Calculated properties

| crystal | system | theory | remark | result |
|---|---|---|---|---|
| hydroxylated monoclinic ZrO2(001), with 7.5 bridging OH per nm² | band of the bend of OH bonded to two Zr (the higher in wavenumber of 2 such; 3 modes per cell) at the reacting site after the step O-H* + SiMe3(NMe2) → O-SiMe3* + HNMe2, 1.1 nm² cell | r²SCAN+rVV10 | not checked against measurements; the product may have lower forms | infrared intensity per cell for polarization perpendicular to the surface 4.0 km/mol |
| OH-terminated α-cristobalite SiO2(101) with 4.9 single Si-OH groups per nm² | band of the Si-O stretch of OH bonded to Hf and Si (one mode per cell) at the reacting site after the step Hf-O-H* + SiCl4 → Hf-O-SiCl3* + HCl (earlier: HfCl4 binds at O-H and loses Cl as HCl, then H2O replaces the grafted group's Cl with OH, releasing HCl (three times)), 1.6 nm² cell | PBEsol | not checked against measurements; another conformer than in r2SCAN+rVV10; a dipole slope is far from the other methods'; the product may have lower forms; rough, from few k-points | total in-plane IR intensity per cell (both components added) 250 km/mol |
| adsorbate-free Si0.25Ge0.75(001)-2×1 | band of the rock of CH3 bonded to Si (mixed with the wag of SiH2 bonded to C and Si; 2 modes per cell) at the reacting site after the step SiH3CH3(g) → SiH2CH3* + H* (at the two atoms of one dimer (bare Si and bare Si)), 2.5 nm² cell | r²SCAN+rVV10 | not checked against measurements; the product may have lower forms | infrared intensity per cell for polarization perpendicular to the surface 96 km/mol |
| hydroxyl-terminated α-Al2O3(0001) (15.3 μ-OH/nm²) | band of the rock of CH3 bonded to Si (the 2nd highest in wavenumber of 3 such; 2 modes per cell) at the reacting site before the step O-SiMe3* + Al2Me6 → O-Al2Me5* + SiMe4 (earlier: SiMe3(NMe2) binds at O-H and loses NMe2 as HNMe2), 1.4 nm² cell | PBEsol | not checked against measurements; rough, from few k-points | total in-plane IR intensity per cell (both components added) 430 km/mol |
| otherwise clean silicon(001)-2×1 with a top layer of germanium | band of the Si-H stretch of SiH bonded to two Ge and Si (one mode per cell) at the reacting site after the step SiH2* → SiH* + H* (bridging neighbouring atoms of two dimers in one row (Ge and Ge)), 2.4 nm² cell | r²SCAN+rVV10 | not checked against measurements; the product may have lower forms | infrared intensity per cell for polarization perpendicular to the surface 2.1 km/mol |
| clean Ir(111) | band of the rock of CH3 bonded to N (the 3rd highest in wavenumber of 3 such; 5 modes per cell) at the reacting site after the step Ti(NMe2)4 → Ti(NMe2)3* + NMe2*, 1.0 nm² cell | r²SCAN+rVV10 | not checked against measurements; the product may have lower forms | infrared intensity per cell for polarization perpendicular to the surface 1.2 km/mol |
| amorphous InGaZnO4 with 6.9 OH per nm² | band of the skeletal bend at N bonded to two C and Si (the higher in wavenumber of 2 such; one mode per cell) at the reacting site before the step O-H* + O-SiH2(NEt2)* → (O)2SiH2* + HNEt2 (earlier: SiH2(NEt2)2 binds at O-H and loses NEt2 as HNEt2), 1.2 nm² cell | r²SCAN+rVV10 | not checked against measurements; one small patch, and a learned potential made the glass | infrared intensity per cell for polarization perpendicular to the surface 0.3 km/mol |
| hydroxylated monoclinic HfO2(001), with 7.6 bridging OH per nm² | band of the antisymmetric Hf-O stretch of O bonded to three Hf (the 2nd highest in wavenumber of 3 such; one mode per cell) at the reacting site after the step O-H* + O-HfCl3* → (O)2HfCl2* + HCl (earlier: HfCl4 binds at O-H and loses Cl as HCl; one surface proton had also moved), 1.1 nm² cell | PBEsol | not checked against measurements; the product may have lower forms | infrared intensity per cell for polarization perpendicular to the surface 1.3 km/mol |
| β-Si3N4(0001) covered with NH2 (6.0 nm⁻²) and NH (6.0 nm⁻²) | band of the antisymmetric N-H stretch of NH2 bonded to Hf (one mode per cell) at the reacting site before the step N-HfCl2(NH2)* + NH3 → N-HfCl(NH2)2* + HCl (earlier: HfCl4 binds at N-H and loses Cl as HCl, then NH3 replaces the grafted group's Cl with NH2, releasing HCl), 1.5 nm² cell | PBEsol | not checked against measurements; rough, from few k-points | total in-plane IR intensity per cell (both components added) 0.5 km/mol |
| ZB ZnS(110) at a coverage of 1 H2S per top-layer Zn (2/3 as H2S*, 1/3 as SH* + H*) | band of the antisymmetric Si-C stretch of CH3 bonded to Si (mixed with the rock of CH3 bonded to Si; one mode per cell) at the reacting site after the step S-H* + SiMe3(NMe2) → S-SiMe3* + HNMe2, 1.2 nm² cell | r²SCAN+rVV10 | not checked against measurements; the product may have lower forms | infrared intensity per cell for polarization perpendicular to the surface 0.0 km/mol |
| ruthenium(0001) carrying a quarter monolayer of oxygen in hcp hollows, (2×2) | band of the C-H stretch of CH bonded to two C and two Ru (one mode per cell) at the reacting site after the step RuCp2 → C10H9Ru* + H* (RuCp2 dissociates at a C-H bond of a ring), 1.0 nm² cell | PBEsol | not checked against measurements; the product may have lower forms | infrared intensity per cell for polarization perpendicular to the surface 0.0 km/mol |
| Ge(001)-2×1 with adsorbed H on all spectator sites | band of the antisymmetric deformation of GeH3 bonded to Ge (4 modes per cell) at the reacting site after the step Ge2H6(g) → GeH3* + GeH3* (at the two atoms of one dimer (bare Ge and bare Ge)), 2.6 nm² cell | PBEsol | not checked against measurements; the product may have lower forms; rough, from few k-points | total in-plane IR intensity per cell (both components added) 270 km/mol |
| clean W(110) | band of the C-H stretch of CH bonded to two C and two W (mixed with the C-H stretch of CH bonded to two C and W; 2 modes per cell) at the reacting site after the step RuCp2 → Ru(C5H5)* + C5H5*, 1.1 nm² cell | PBEsol | not checked against measurements; the product may have lower forms | infrared intensity per cell for polarization perpendicular to the surface 0.1 km/mol |